Computed values

clean C54-TiSi₂(001) slab, W atom (bonded to 6 F, and to 2 Si and Ti of the surface) of intact adsorbed WF6, coverage = 0.64/nm2 / r2SCAN+rVV10 (remark: the thin slab distorts; the surface is metastable, as it has a lower form; at best metastable, as a reacted form is lower) / W-F bond length (min) 1.90 angstrom / longest W–F bond length 2.15 angstrom / W–Si bond length to the surface 2.55 angstrom / W–Ti bond length to the surface 2.75 angstrom / height above the topmost non-hydrogen atom of the adsorbate-free surface 2.0 angstrom
α-cristobalite SiO2(101) with 4.9 single silanols per nm², W atom (in F4H2NW; bonded to 4 F and N, and to O of the surface) of the adsorbed product of the step O-WF5* + NH3 → O-WF4(NH2)* + HF (earlier: WF6 binds at O-H and loses F as HF), coverage 0.61 per nm² / r2SCAN+rVV10 (remark: the product may have lower forms) / W-F bond length (min) 1.85 angstrom / longest W–F bond length 1.93 angstrom / tungsten–nitrogen bond length 1.92 angstrom / W–O bond length to the surface 1.83 angstrom / height above the topmost non-hydrogen atom of the adsorbate-free surface 1.8 angstrom
hydroxylated (1̄11) face of monoclinic-phase HfO₂ bearing 2.3 terminal and 2.3 bridging OH groups per square nanometer, W atom (bonded to 6 F, and to 2 O of the surface) of intact adsorbed WF6, coverage = 0.76/nm2 / r2SCAN+rVV10 / W-F bond length (min) 1.84 angstrom / longest W–F bond length 2.15 angstrom / closest W–O contact distance to the surface 1.95 angstrom / longest W–O bond length to the surface 1.97 angstrom / height above the topmost non-hydrogen atom of the adsorbate-free surface 0.8 angstrom
pristine NiAl(110), W atom (in F5W; bonded to 5 F, and to Ni of the surface) of reacted WF6 (split into F5W (on Al and Ni) and F (on Al)), coverage = 1.08/nm2 / r2SCAN+rVV10 (remark: other products may be lower) / W-F bond length (min) 1.84 angstrom / longest W–F bond length 2.12 angstrom / W–Ni bond length to the surface 2.28 angstrom / height above the topmost non-hydrogen atom of the adsorbate-free surface 2.1 angstrom
adsorbate-free W(110), W atom (in F5W; bonded to 5 F, and to 2 W of the surface) of the adsorbed product of the step WF6 → WF5* + F*, coverage = 0.88/nm2 / r2SCAN+rVV10 (remark: the product may have lower forms) / W-F bond length (min) 1.91 angstrom / longest W–F bond length 2.00 angstrom / W–W bond distance to the substrate surface 2.65 angstrom / height above the topmost non-hydrogen atom of the adsorbate-free surface 2.1 angstrom
adsorbate-free Al(111), W atom (in F5W; bonded to 5 F, and to 2 Al of the surface) of reacted WF6 (split into F5W (on Al) and F (on Al)), coverage = 0.91/nm2 / r2SCAN+rVV10 (remark: other products may be lower) / W-F bond length (min) 1.85 angstrom / longest W–F bond length 2.29 angstrom / closest W–Al contact distance to the surface 2.55 angstrom / longest W–Al bond length to the surface 3.11 angstrom / height above the topmost non-hydrogen atom of the adsorbate-free surface 2.4 angstrom